compound; symmetry; system; theory; remark; result
α-quartz GeO2; -; interstitial silver diffusion, charge state +1; HSE06; -; migration barrier E_m in the [0 0 1] direction 0.15 eV
wurtzite GaN; P63mc; O on N's site next to interstitial F; HSE06; shallow levels aren't counted; lowest stable net charge 0 e